Calculated properties

According to DFT-r2SCAN, Co5IrCu2Al6 (Pm) (remark: doubtful) has an excess enthalpy over a mechanical mixture of R3m Co3CuAl3 and R3m Ir3CuAl3 of -21.03 meV/atom.